At the HSE level, K3V5S10 (P1) shows a calculated minimum direct band gap of 0.83 eV.